Computed values

Within r2SCAN, Nb4GeB2As in P-6m2, no. 187 is found to have an interband ε2 at 3 eV of 16 and an interband ε2 at 5 eV of 14.